## cubic Al₄P₃Sb (space group #215)
SOGGA11 results
K0: 78 GPa

## rhombohedral Co₄CuPt₂ (space group #166)
EAM (force field) results
K0: 170 GPa